First-principles data

| Compound | Case | Method | Remark | Result |
|---|---|---|---|---|
| HI adsorbed on the clean TiN(100) surface | intact molecule, surface coverage 0.86 nm^-2 | r2SCAN+rVV10 | the program warned about an electronic state; at best metastable, as a reacted form is lower in r2SCAN+rVV10 | shortest interfacial I-Ti bond, adsorbate I to substrate Ti 3.25 Å; largest change in d(I–H) from the free to the adsorbed molecule 0.025 Å |
| SiCl2I2(ads) on Si-terminated TiSi2(111), C54 phase | - | rev-vdW-DF2 | - | nearest-neighbour I_ads–Ti_surf distance 3.12 Å; chlorine–silicon bond length in the adsorbate 2.05 Å; d_max(Si-I) within the adsorbate 2.52 Å |
| adsorbed SiH2I2 on clean anatase-TiO2(101) | intact molecule, surface coverage 0.86 nm^-2 | r2SCAN+rVV10 | at best metastable, as a reacted form is lower in r2SCAN+rVV10 | shortest interfacial I-Ti bond, adsorbate I to substrate Ti 3.27 Å; largest change in d(I–Si) from the free to the adsorbed molecule 0.014 Å; largest change in d(Si–H) from the free to the adsorbed molecule -0.003 Å |